First-principles data

We ran r2SCAN+SOC on the RaCd2P2 (11-20) surface [P-3m1] (4.4 Å slab) and found that its ionisation energy is 3.91 eV.
We ran HSE12s on the MgZn2Te3 (010) surface [Cc] (6.6 Å slab) and found that its calculated band gap is 2.62 eV.
When the CaAuP (11-20) surface [P6_3/mmc] (6.3 Å slab) is calculated with HSE06 hybrid DFT, the ionisation energy is 4.58 eV.
We ran DFT (PBEsol) on ordered In0.25Al0.75As0.75Sb0.25 [P3m1] (remark: without LO-TO splitting) and found that its highest-frequency Γ mode without LO–TO splitting is 368 1/cm.
When the CaAuBiSe3 (010) surface [P2_1/m] (8.1 Å slab) is calculated with HSE06 hybrid DFT, the electron affinity χ is 3.64 eV.
When Cd substituting for Te (site 3 of 3) in alpha-As2Te3 [C2/m] (1 in 18) is calculated with vdW-DF2 (remark: doubtful: it includes the strain energy of another functional's geometry), the energy of substitution is 0.44 eV.
We ran HSE06 hybrid DFT on a neutral vacancy on the N sublattice in a sheet of GaBNP (32 atoms/cell) (remark: doubtful) and found that its electron affinity χ is 3.56 eV.
We ran DFT (PBEsol) on CoPd2 [Immm] and found that its net spin moment is 0.88 Bohr magnetons per atom.
We ran rev-vdW-DF2 on a neutral Sc-on-Te antisite in Sc10Ge3Te3 [P-62m] (32-atom cell) and found that its electronic DOS in a window of about ±0.4 eV centered on the Fermi energy is 0.932 states/eV per atom.
We ran DFT (PBEsol) on HfTa [Pm-3m] and found that its electronic DOS in a window of about ±0.4 eV centered on the Fermi energy is 1.637 states/eV per atom and its mixing energy relative to Ta and Hf in the Im-3m structure is 106.9 meV per atom.
We ran optPBE-vdW on the Ti2Pt3Zn2 (0001) surface [R-3m] (13.2 Å slab) and found that its surface energy σ is 0.87 J m⁻².
When the Y2N (11-20) surface [R-3m] (8.7 Å slab) is calculated with MACE-MPA-0 (machine-learned potential), the surface energy σ is 1.12 J m⁻².
We ran r2SCAN+SOC on the Nb6CN2 (10-10) surface [P-31m] (18.4 Å slab) and found that its workfunction is 3.58 eV.
We ran N12 on Hf4Ni4BiSb3 [Fmm2] (remark: doubtful: it includes the strain energy of another functional's geometry) and found that its ΔHf is -0.46 eV atom⁻¹.
We ran DFT-LDA on an In substitutional on Ga (site 1 of 2) in ordered Ga0.75Al0.25Sb [P-4m2] (1-in-12 replacement) (remark: doubtful: it includes the strain energy of another functional's geometry) and found that its energy of substitution is 0.18 eV.
We ran DFT (PBEsol) on an Au substitutional on Pd (site 2 of 2) in BaPd3Ge [Imma] (1-in-18 replacement) and found that its energy of substitution is 0.23 eV.
We ran HSE06 hybrid DFT on MnCoFe6Pt2Ni6 [Cm] (remark: doubtful: it includes the strain energy of another functional's geometry) and found that its ΔHf is -0.16 eV atom⁻¹.
When NiCuAl [I4mm] is calculated with MACE-MPA-0 (machine-learned potential), the bulk modulus K is 145 GPa.
We ran r2SCAN+D3(BJ)-ATM on neutral interstitial He in potassium hexafluoroiridate(IV) [P-3m1] (27 atoms/cell) and found that its total spin moment per cell is 3 μ_B and its largest local magnetic moment (spin contribution) is 0.603 μ_B.
We ran r2SCAN meta-GGA on the ZrTa2C3 (010) surface [C2/c] (9.6 Å slab) and found that its ⟨dNN⟩ is 2.167 Å, its film thickness measured between the outermost atomic centers is 8.040 Å and its shortest interatomic contact is 2.078 Å.
When a P substitutional on O (site 1 of 9) in US2O9 [P-1] (1-in-18 replacement) is calculated with DFT (PBEsol), the energy of substitution is 5.12 eV.
We ran DFT (PBEsol) on a (010)-oriented film of ScPdAu4 (around 9 Å in thickness, indices relative to the ordered structure's axes) and found that its electronic DOS in a window of about ±0.2 eV centered on the Fermi energy is 0.506 states/eV per atom.
We ran optPBE-vdW on Fe substituting for S in SO3 [P21/c] (1 in 8) and found that its total spin moment per cell is 2 μ_B and its largest local magnetic moment (spin contribution) is 1.160 μ_B.
We ran PET-OMAD-S (machine-learned potential) on Sc6S5 [C2/m] and found that its softest optical mode frequency at q = 0 (negative if unstable) is 130.2 1/cm.